First-principles data

[transition-state theory on ωB97M-V//r2SCAN+rVV10] amorphous HfO2 with a surface F density of 6.7 nm⁻², reaction C4H9S* → C4H8 + S* + H* at a full inhibitor layer of butanethiol (bound by BuSH + F* → C4H9S* + HF; 4.2 per nm²), surface cell area 1.19 nm² (remark: r2SCAN+rVV10 missed its lab check on layers' densities and losses; one patch of a glass that a learned potential made; the loss may only thin the layer; the slab has a lower form): log10 of the net rate per site in s⁻¹, ignoring competing reactions (150 °C) = -17.3, log10 of the net rate per site in s⁻¹, ignoring competing reactions (250 °C) = -11.5, log10 of the net rate per site in s⁻¹, ignoring competing reactions (350 °C) = -7.5, log10 of the net rate per site in s⁻¹, ignoring competing reactions (450 °C) = -4.6
[transition-state theory on optB88-vdW//r2SCAN+rVV10] bare (100) face of TiN, reaction [C5H7N2]* + Mo(CO)6 → [C5H7N2]Mo(CO)5* + CO at a full inhibitor layer of 1,3-dimethylimidazol-2-ylidene (bound by IMe → C5H7N2* + ½ H2; 3.4 per nm²), 1.78 nm² surface unit cell, gas-phase pressure of 10 Pa (remark: not checked against measurements; from a constrained structure, not a true saddle; its electronic state is in doubt; the adsorbed precursor is ionized, so this holds only at about one per cell; the final products' energy is unknown; with estimated vibrations): log10 of the net rate per site in s⁻¹, ignoring competing reactions (150 °C) = -31.8, log10 of the net rate per site in s⁻¹, ignoring competing reactions (250 °C) = -26.1, log10 of the net rate per site in s⁻¹, ignoring competing reactions (350 °C) = -22.2